## low-density amorphous SiO2 network, reaction Si-O + HF → Si-F + H-O of one molecule with one Si-O bond, one site picked for a low-lying product, d(Si–O) = 1.63 Å, ∠Si–O–Si = 160°, attacked Si bound to 4 O, leaving O to 2 Si
r²SCAN on r²SCAN+rVV10 geometries results
remark: not checked against measurements; the glass is a bond-switching model
E(pre-reaction complex) − E(empty glass) − E(free molecule): -0.34 eV

## reaction 4 Ir(acac)3(g) + 5 SiHCl3(g) + 23 H2(g) → Ir4Si5(s) + 12 CH3CHCH2(g) + 12 CH2CO(g) + 15 HCl(g) + 12 H2O(g), acac: acetylacetonate
RPBE//rev-vdW-DF2 results
remark: this method missed its lab check, putting depositions too far uphill
reaction energy (electronic): 7.84 eV
free energy of reaction, ΔGr, at 200 °C and a partial pressure of 1 bar for each gas: -9.76 eV
free energy of reaction, ΔGr, at 300 °C and a partial pressure of 1 bar for each gas: -13.59 eV
free energy of reaction, ΔGr, at 400 °C and a partial pressure of 1 bar for each gas: -17.32 eV

## decomposition step of surface-bound cyclic C(CH2CH)CH(O)CHCHCHCH to cyclic C(CHCH)CH(O)CHCHCHCH plus adsorbed H on Ru(10-11)
r²SCAN+rVV10//rev-vdW-DF2 results
remark: not checked against measurements
ΔE_rxn (species adsorbed separately): -0.70 eV

## am-InGaZnO4, O atom (bonded to 1 In and 2 Ga; to 1 In and 3 Ga without the defect; 1.78 Å from the defect) at an O vacancy (charge +2; the missing O was bonded to 2 Ga and 1 Zn; nearest metals Ga at 2.3 Å, Zn at 2.4 Å, Ga at 2.4 Å, Ga at 3.1 Å and In at 3.5 Å)
HSE06 on r²SCAN geometries results
remark: such values missed their lab check; a learned potential made the glass
¹⁷O QCC (C_Q): -4.92 MHz